When KAg₃CdC₆N₆ (No. 149) is calculated with DFT-HSE06, the theoretical band gap is 3.97 eV.

We ran DFT-HSE06 on AuCuBrI (No. 156) and found that its theoretical band gap is 1.27 eV.

We ran DFT-HSE06 on ordered Mg₀.₆Zn₀.₄S₀.₄Te₀.₆ (No. 44) and found that its theoretical band gap is 2.43 eV.

When Co₂NiAl₅ (No. 166) (under 1.5 GPa pressure) is calculated with DFT-PBEsol, the theoretical band gap is 0.00 eV.

When Ti2V3N5 (P-6m2) is calculated with DFT-HSE06, the theoretical band gap is 0.00 eV.

When DyLi₂Pb (No. 225) (constrained to the DyPd₂Pb lattice) is calculated with DFT (LDA), the theoretical band gap is 0.00 eV.

When Bi5As4Te (Immm) is calculated with SCAN, the theoretical band gap is 0.00 eV.

When C₁₀H₈Br₂Cl₂N₂Pt (No. 2) is calculated with r2SCAN+D3(BJ), the theoretical band gap is 2.28 eV.

When C16H2Br2F10N4 (P-1) (at 6 GPa) is calculated with GW (G0W0@HSE06), the theoretical band gap is 3.83 eV.

We ran DFT-PBEsol on CrRu₅Si₄ (No. 123) (remark: not the ground state) and found that its theoretical band gap is 0.00 eV.

When Rh₄Au₂Ni₅ (No. 2) (constrained to the Co₂Rh₄Ni₅ lattice) is calculated with HISS, the theoretical band gap is 0.00 eV.

We ran LAK on AlB2-type vanadium diboride (No. 191) (under biaxial strain of -2.4% in the (0001) plane, other dimensions fixed) and found that its theoretical band gap is 0.00 eV. Measurements on unstrained VB2 (P6/mmm) find a band gap of 0 eV (a metal, no gap).